DFT results

- In$_4$P$_3$Sb in No. 38: PET-MAD-S 1.6+D3(BJ) (machine-learned potential) (remark: without LO-TO splitting) highest-frequency Γ mode without LO–TO splitting 313 1/cm
- Lu$_3$Ni$_2$O$_6$ in No. 139: DFT-r2SCAN (remark: without LO-TO splitting) highest-frequency Γ mode without LO–TO splitting 659 1/cm
- Lu$_4$S$_3$O$_4$ in No. 38, on the lattice of Y4S3O4: DFT-r2SCAN (remark: without LO-TO splitting) highest-frequency Γ mode without LO–TO splitting 546 1/cm
- Ba$_3$Lu$_2$O$_7$ in No. 139, at 6 GPa: DFT-r2SCAN (remark: without LO-TO splitting) highest-frequency Γ mode without LO–TO splitting 589 1/cm
- LaFe$_2$SbAs in No. 63: PET-OMat-S (machine-learned potential) (remark: without LO-TO splitting) highest-frequency Γ mode without LO–TO splitting 292 1/cm
- NiAuIn2 in R3m, on the lattice of NiAuAg2: DFT-r2SCAN (remark: without LO-TO splitting) highest-frequency Γ mode without LO–TO splitting 276 1/cm
- Ag$_2$HgSiS$_2$Te$_2$ in No. 42: DFT-r2SCAN (remark: without LO-TO splitting) highest-frequency Γ mode without LO–TO splitting 512 1/cm
- MoMnFeAl in No. 99: MACE-MPA-0 (machine-learned potential) (remark: without LO-TO splitting) highest-frequency Γ mode without LO–TO splitting 303 1/cm
- ScZrInGa in No. 99: DFT-PBEsol (remark: without LO-TO splitting) highest-frequency Γ mode without LO–TO splitting 229 1/cm
- BiIn$_2$SbTe$_6$ in No. 6, -1.5% biaxial strain in the (001) plane: r²SCAN+D3(BJ) (remark: without LO-TO splitting) highest-frequency Γ mode without LO–TO splitting 168 1/cm
- Ga2AlSbTe3 in Cm: DFT-r2SCAN (remark: without LO-TO splitting) highest-frequency Γ mode without LO–TO splitting 360 1/cm
- Rh$_2$InSn$_3$ in No. 42: DFT-PBEsol (remark: without LO-TO splitting) highest-frequency Γ mode without LO–TO splitting 232 1/cm